Computed values

LaInCu2Te4 (P2/m), keeping the YInCu2Te4 lattice; DFT-HSE06; theoretical band gap 0.5 eV
SrGeF6 (R-3); BLYP; theoretical band gap 6.3 eV
Hf2TeSe (P-6m2); HSE03; theoretical band gap 0.0 eV
Sc2Se3 (Fddd), uniaxial strain ε = +1.5% along [001]; HSE12s; theoretical band gap 1.5 eV; vs experimental value: unstrained Sc2Se3 (Fddd): band gap = 2.13 eV
LuZrSi2 (Amm2), keeping the YLuSi2 lattice; DFT-r2SCAN; theoretical band gap 0.0 eV
RbIBr2 (R-3m), keeping the KIBr2 lattice; DFT-PBEsol; theoretical band gap 1.9 eV
AlB2-type NbB2 (P6/mmm), [1-100]–[11-20] shear strain: +4.5%; DFT-r2SCAN; theoretical band gap 0.0 eV; vs experimental value: unstrained NbB2 (AlB2 type, P6/mmm): band gap = 0 eV (a metal, no gap)
Ta2RuCo3 (R-3m); DFT-r2SCAN; theoretical band gap 0.0 eV
Ag3HfF7 (Cm); M06; theoretical band gap 4.1 eV
infinite-layer PrNiO2; LDA (VWN); theoretical band gap 0.0 eV
ordered In0.6Ga0.4P0.8As0.2 (I-4m2); DFT (LDA); theoretical band gap 0.4 eV
PbSiC2 (Pmm2), under an applied pressure of 0.5 GPa; DFT (LDA); theoretical band gap 0.0 eV